Simulation summary

Task: estimate the DD-PBE0 on HSE06 geometries result for Hf on Si's site next to P on Si's site in alpha-quartz SiO2 (space group P3221) (charge 0, spin 1/2, about C1 symmetry, nucleus: Si with 4 O at 1.61 to 1.62 Å, 3.04 Å from the atom with the most spin) (remark: this charge is never the stable one).
Answer: site spin magnetisation (Voronoi-cell integration) 0.012 electrons

Q: What does DFT (r2SCAN) give for a Si dangling bond (Si₂Ge back-bonds) near the interface of HfO2/SiO2 with Si0.5Ge0.5(001) strained to the Si lattice (0.6 Å into the Si0.5Ge0.5 from interface 4, the lower (001) face of Si0.5Ge0.5 against SiO2, total charge 0, reaction: Si• + H2 → Si-H + H) (remark: one path at one site in one model; the same calculation in HSE06 missed its lab check)?
A: The reaction energy at infinite separation of reactants and products is 1.35 eV.

Task: estimate the DFT (r2SCAN) result for an In atom (bonded to 6 O; 3.68 Å from the defect) at an O vacancy (charge 0; the missing O was bonded to 1 In and 3 Zn; nearest metals Zn at 1.6 Å, In at 1.6 Å, Zn at 2.2 Å, Zn at 2.8 Å and In at 3.3 Å) in amorphous In-Zn oxide (In:Zn = 1:2) (remark: not checked against measurements; a learned potential made the glass; it may ionize in a larger cell; with the core hole its sign may differ).
Answer: initial-state In 1s core-level binding energy shift relative to the In average in the defect-free film -0.37 eV and In 1s binding energy shift in the initial-state approximation, relative to the same atom without the defect -0.17 eV

Task: estimate the r2SCAN+rVV10 result for a bilayer of GaSe-type Ga2SSe (S-Ga-Ga-Se from the bottom) on PtSe2 sliding from AbC AbbA to AbC BccB stacking (sites lettered from the bottom, anions in capitals, strained to a common lattice) (remark: not checked against measurements).
Answer: interlayer binding energy (in AbC AbbA stacking) 16.16 meV/Å², ΔEs per unit cell, starting from AbC AbbA stacking 15.94 meV per unit cell, sliding barrier normalized by interface area, starting from AbC AbbA stacking 1.362 meV/Å² and per-cell sliding energy barrier out of AbC BccB stacking 15.78 meV per unit cell

Task: estimate the LAK on r2SCAN geometries result for an O atom (bonded to 3 Ga; 3.17 Å from the defect) at an O vacancy holding one H (charge +1; as H on metal; the missing O was bonded to 2 Ga; nearest metals Ga at 1.8 Å, Ga at 2.4 Å, Zn at 2.7 Å, Ga at 2.9 Å and Zn at 3.0 Å) in amorphous In-Ga-Zn oxide (In:Ga:Zn = 1:4:1) (remark: such values missed their lab check; a learned potential made the glass; the sign means little, as η is near 1).
Answer: oxygen-17 quadrupolar coupling C_Q -5.20 MHz

Q: What does dielectric-dependent r2SCAN hybrid on r2SCAN geometries give for Ru dopant on the Si lattice site at the positive (interstitial) Frank partial in cubic Si (space group Fd-3m, no. 227) (Burgers vector 1/3⟨111⟩, line along ⟨110⟩, fault plane (111), core structure: 5/7 ring, with every atom fourfold, one defect per 15.4 Å of line) (remark: the same calculation in r2SCAN missed its lab check)?
A: The binding energy to the dislocation in charge state 0 (positive = attractive) is 1.04 eV.

Q: What does r2SCAN+rVV10//rev-vdW-DF2 give for the dissociation of adsorbed HCOOH to adsorbed HCO and OH on the Mo(321) surface with N(CH3)2 preadsorbed at a coverage of 3.6 nm⁻² (supercell area of 1.11 nm²) (remark: the same calculation in rev-vdW-DF2 missed its lab check on clean surfaces' barriers; any barrier to entering the layer is left out; only an estimate, as no saddle converged)?
A: The TS energy vs. gas-phase reactant is -1.63 eV.

Q: What does RPBE//rev-vdW-DF2 give for AlI3_ad on the RhAl(110) facet terminated by both Al and Rh and already bearing I adatoms at an areal density of 4.9 nm⁻² (supercell area of 1.01 nm²) (remark: the same calculation in rev-vdW-DF2 missed its lab check on clean surfaces; an adsorbed state may be short-lived)?
A: The adsorbate binding energy (negative = attractive) is 1.40 eV.

Task: estimate the HSE06-D3(BJ)//r2SCAN+rVV10 result for the etch step (*N)2(*NH)SiF + HF(g) + HF(g) → (*N)(*NH)SiF2 + *NH + HF(g) (HF breaking the Si-N back bond (to *N), with a second HF as the proton's relay) on β-Si3N4(0001) with 6.0 NH2 and 6.0 NH per nm² (1.50 nm² cell) (remark: not checked against measurements; a better way to the gas may need less).
Answer: desorption energy of the volatile product 0.32 eV

Q: What does rev-vdW-DF2 give for atomic H adsorbed on Al-terminated γ-TiAl(110) precovered with 13.9 N per nm² (supercell area of 1.37 nm²) (remark: the surface itself rearranges; the layer has a lower arrangement that the search missed; may include a further rebuilding of the surface)?
A: The work-function difference between the surface with and without the adsorbate is -0.16 eV and the largest harmonic frequency of the adsorbed species is 1318 cm-1.

Q: What does ωB97X-D3(BJ) give for gaseous Te(OH)(OtBu)⁻ (doublet, anion of: (tert-butoxo)(hydroxo)tellurium)?
A: The Te partial atomic charge (Hirshfeld) is -0.08 e, the Hirshfeld charge on the hydroxyl group is -0.39 e, the Hirshfeld partial charge of the tert-butoxo ligand is -0.54 e, the Hirshfeld spin population ρ_spin(Te) is 0.77, the Hirshfeld ρs(OH ligand) is 0.11 and the Hirshfeld ρ_spin(OtBu) is 0.12.

Task: estimate the r2SCAN+rVV10 result for one He atom in Y2Si2O7 (amorphous) (at one cell's bottleneck, in a ring of 3 Y and 3 O atoms, centred 1.88 Å from the nearest atom of the undisturbed glass, closest contact He to O 2.09 Å) (remark: a learned potential made the glass; bonds of the glass change).
Answer: jump length across the barrier 6.0 Å, largest net atomic displacement in the glass network on barrier crossing 0.8 Å, ΔE‡ for that one hop from the shallower to the deeper site (coarser settings) 0.97 eV and saddle-point energy of that single hop relative to its lower-energy endpoint (lower-precision settings) 1.07 eV

Task: estimate the HSE06 on r2SCAN geometries result for an O atom (bonded to 2 In, 1 Ga and 1 Zn; 2.77 Å from the defect) at an O vacancy with one H 2.2 Å away (charge -1; as H on metal; the missing O was bonded to 1 In, 1 Ga and 1 Zn; the metals nearest to the vacant site are In at 1.6 Å, Ga at 1.7 Å, Zn at 2.5 Å, Zn at 2.7 Å and Ga at 3.7 Å) in a-InGaZnO4 (remark: such values missed their lab check; a learned potential made the glass; metals trap two of the electrons, and in HSE06 such forms are almost never as stable as charge +1).
Answer: oxygen-17 quadrupolar coupling C_Q -3.25 MHz

Task: estimate the DFT (PBEsol) result for tetragonal Pt2Si (space group I4/mmm, no. 139) (stretched along [001], otherwise unconstrained) (remark: past the first instability in r2SCAN).
Answer: true stress at 32.5% tensile strain 33.3 GPa, true stress at 35% tensile strain 33.8 GPa, true stress at 37.5% tensile strain 34.2 GPa, true stress at 40% tensile strain 34.4 GPa, true stress at 42.5% tensile strain 34.4 GPa and true stress at 45% tensile strain 34.3 GPa

Q: What does PBEsol ΔSCF on r2SCAN+rVV10 geometries give for a surface Al atom (bonded to 3 N, and to C of the adsorbate; 0.2 Å above the adsorbate-free surface's top heavy atom) beside reacted hexafluorobutadiene (split into 3 × F (on Al) and C4F3 (on Al and N)) on clean AlN(10-10) (adsorbed at a surface density of 1.08 × 10¹⁴ per cm²) (remark: its lab check passed, but had no case like this; other products may be lower)?
A: The aluminum 2p3/2 core-electron binding energy shift (ΔCEBE) from the same level in the substrate is 0.38 eV.

Task: estimate the HSE06 (relaxed in HSE06) result for interstitial O in amorphous In-Ga-Zn oxide (In:Ga:Zn = 2:3:1) (at a site where it rests at charge 0 as a peroxide ion, with O bonded to Ga at 2.09 Å, In at 2.26 Å, In at 2.42 Å, and O bonded to In at 2.18 Å, In at 2.28 Å) (remark: a learned potential made the glass; not checked against measurements, and a related check on crystals missed; one site in one model; includes a lasting rearrangement of the glass; a lower form of another sort isn't counted).
Answer: acceptor level (-/0) below Ec 0.77 eV, double acceptor level (2-/-) below Ec 1.75 eV, acceptor level (-/0) above Ev 2.13 eV and double acceptor level (2-/-) above Ev 1.15 eV

Task: estimate the PBEsol + harmonic transition-state theory on rescaled r2SCAN geometries and vibrations result for migration of the S interstitial in trigonal Ta2N (space group P-31m, no. 162) (ground state S_N with the N atom pushed out, fast direction lying in (001), p(H2S) = p(H2) = 1 bar, infinite dilution, compound formation suppressed) (remark: not checked against measurements; the lowest interstitial has a host atom off its site, which may take a high barrier to reach; in the undisturbed crystal it would dissolve less, bind to vacancies more strongly and perhaps move faster; one saddle of the network is mostly a move of host atoms, with an assumed prefactor; reaching this path from the most stable site may cost more).
Answer: log₁₀ of the permeability Φ (atoms m⁻¹ s⁻¹) at 100 °C -42.8, log₁₀ of the permeability Φ (atoms m⁻¹ s⁻¹) at 400 °C -15.1 and log₁₀ of the permeability Φ (atoms m⁻¹ s⁻¹) at 800 °C -2.1

Q: What does optB86b-vdW on r2SCAN geometries give for Ag substituting for Al (AgAl) in cubic AuAl2 (space group Fm-3m, no. 225) (chemical potentials bounded by the elemental phases or spontaneous vacancy formation, competing compounds not considered) (remark: not checked against measurements)?
A: The solution energy of Ag under Au-rich conditions, relative to bulk Ag is 0.28 eV and the solution energy of Ag under Al-rich conditions, relative to bulk Ag is 0.94 eV.

Task: estimate the PBEsol on HSE06 geometries result for Cu substituting for Hf (CuHf) in hafnon (HfSiO4) (charge -1, spin 1, about C2v symmetry, nucleus: Hf with 8 O at 2.12 to 2.29 Å, 3.45 Å from the atom with the most spin, mean of 2 alike).
Answer: site spin magnetisation (Voronoi-cell integration) 0.001 electrons

Task: estimate the ωB97M-V/C-PCM//B3LYP-D4 result for acid hydrolysis of the Ge–O bond in the GeO2 cluster model Ge(OH)3-OGe(OH)3 by aqueous H3O⁺ (4 additional explicit H₂O, etchant at 1 mol L⁻¹, associative reaction path) (remark: this method missed its lab check; probably too high, as the hydronium must stay beside the bond).
Answer: G_rel of the reactant complex (RC) at 25 °C, with the infinitely separated reactants set to zero 24.5 kJ mol⁻¹, G(TS1) − G(separated reactants) for Ge–O formation at 25 °C 55.2 kJ mol⁻¹, free energy of intermediate 1 (adduct) at 25 °C with respect to the separated reactants 42.4 kJ mol⁻¹, relative Gibbs energy of the adduct INT2 (25 °C, separated reactants as zero) 41.1 kJ mol⁻¹, G_rel of the 3rd intermediate (adduct, T = 25 °C, zero at isolated reactants) 52.4 kJ mol⁻¹ and G(TS4) − G(separated reactants) for Ge-O cleavage at 25 °C 51.8 kJ mol⁻¹

Task: estimate the binary-encounter-Bethe (BEB) theory on G0W0 levels//ωB97X-D3(BJ) result for gaseous Ga(OMe)2 (name: dimethoxogallium) (remark: not checked against measurements).
Answer: electron-impact ionisation rate coefficient for Maxwellian electrons at kT = 2 eV 3.5e-16 m³/s, electron-impact ionisation rate coefficient for Maxwellian electrons at kT = 3 eV 2.6e-15 m³/s, electron-impact ionisation rate coefficient for Maxwellian electrons at kT = 5 eV 1.6e-14 m³/s and electron-impact ionisation rate coefficient for Maxwellian electrons at kT = 10 eV 8.5e-14 m³/s

Q: What does DFT (r2SCAN) give for an O vacancy with added NH near the interface of amorphous SiO2 on amorphous InGaZnO4 (at a depth of 6.4 Å in amorphous InGaZnO4 from interface 1) (remark: one site in one model; a nearby site is lower; a lower state of another sort isn't counted; a lower structure may be missing; the passivant doesn't stay bonded at the defect; includes a wider rearrangement of the stack; an unsure charge correction; not checked against measurements)?
A: The binding energy EB relative to the NH radical in vacuum (electron chemical potential at the VBM of amorphous InGaZnO4, positive means bound) is 5.70 eV.

Q: What does hybrid DFT (HSE06) give for interstitial Si in orthorhombic Sb2Se3 (space group Pnma) (remark: a lower state may be missing; this method missed its lab check)?
A: The transition level (2+/4+) above Ev is 0.45 eV, the transition level (2+/4+) below Ec is 1.00 eV, the transition level (0/2+) above Ev is 1.39 eV and the transition level (0/2+) below Ec is 0.05 eV.

Q: What does DFT (PBEsol) give for amorphous Ru72Al18O10 (a-Ru72Al18O10) (melt-and-quench method) (remark: its elements have begun to separate, so it may depend on the cell's size; a learned potential made the glass)?
A: The typical nearest-neighbour O–O separation is 2.50 Å, the typical O-to-nearest-Al distance is 1.81 Å, the typical O-to-nearest-Ru distance is 2.44 Å, the typical nearest-neighbour Al–Al separation is 2.84 Å, the typical Al-to-nearest-Ru distance is 2.51 Å and the typical nearest-neighbour Ru–Ru separation is 2.49 Å.

Q: What does hybrid DFT (HSE06) give for the C-vacancy pair (CO–VO) in β-Ga2O3 (on O bonded to 3 Ga at 1.91 Å on average and O bonded to 4 Ga at 2.01 Å on average, magnetization 1 μB per cell at charge +1 and 0 μB per cell at charge 0, not the lowest-energy form at charge +1) (remark: one charge is never the lowest (negative U); such energies were too low in their lab check)?
A: The vertical emission energy for recombination of a conduction band electron with the defect in charge state +1 is 0.52 eV and the vertical defect-to-conduction-band transition energy, initial charge 0 is 3.01 eV.

Task: estimate the hybrid DFT (HSE06) result for Sc substituting for Si neighboring vanadium substituting for Si in 4H-SiC (both on k sites of Si, spin moment 1 μB in charge state -1 and 2 μB in charge state -2) (remark: the pair isn't bound at some charges; such barriers missed their lab check, and real ones can be far lower).
Answer: classical barrier to electron trapping by the defect in charge state -1, from configuration-coordinate curves 0.00 eV and non-radiative electron-capture barrier by Marcus theory, starting from charge state -1 0.00 eV

Q: What does rev-vdW-DF2 give for Sc-terminated ScSi(010) with one Sc atom in the surface plane replaced by Mg (in the c < a < b setting) (remark: this method missed its lab check on pure metals)?
A: The substitution energy of Mg for Sc relative to bulk Mg and bulk Sc is 1.18 eV.

Q: What does optB86b-vdW give for double-layer MoSSe with AbA BcB stacking order and Se-terminated outer surfaces (planes Se, Mo, S, S, Mo, Se) (P = 8 GPa along the layer normal, ABC notation starting at the bottom, uppercase for anion sites) (remark: not checked against measurements; sensitive to the choice of valence shells)?
A: The interlayer spacing d (between the facing atomic planes) is 2.505 Å.

Task: estimate the r2SCAN+rVV10 result for ZrO2 (polar orthorhombic, No. 29) doped with Ge and Sn on 3.12% and 3.12% of the cation sites respectively (no applied stress, one SQS realization with cell contents Zr30GeSnO64) (remark: not checked against measurements).
Answer: unit-cell parameter a 5.286 Å, b-axis lattice constant 5.049 Å and unit-cell dimension along the c axis 5.077 Å

Q: What does ωB97X-D3(BJ) give for gaseous La(NH2)(NMe2)2⁺ (doublet, cation of: amidobis(dimethylamido)lanthanum)?
A: The zero point energy (ZPE) is 5.029 eV.

Q: What does r2SCAN+rVV10//rev-vdW-DF2 give for the elementary step SiH3CH3* → SiH2CH3* + H* on the F-precovered (5.1 per nm²) Si-terminated PtSi(011) surface, axes b < a < c (supercell area of 1.58 nm²) (remark: the same calculation in rev-vdW-DF2 missed its lab check on clean surfaces' barriers)?
A: The activation barrier for the back reaction starting from separately adsorbed products is 0.43 eV.

Task: estimate the harmonic transition-state theory on rev-vdW-DF2 result for the surface reaction SiHCl3(a) → SiCl3(a) + H(a) on the Si termination of NbSi2(10-12) in the presence of 13.7 preadsorbed Si atoms per nm² (supercell area of 1.53 nm²) (remark: this method missed its lab check on clean surfaces' barriers; the layer has a lower arrangement that the search missed; the surface itself rearranges; may be too fast, as any rise to the separated fragments isn't counted).
Answer: log10(kf/s⁻¹) at 200 °C 6.3, log10(kf/s⁻¹) at 300 °C 7.3, log10(kf/s⁻¹) at 400 °C 8.1 and log10 of the reaction probability per incident gas molecule at 300 °C -4.7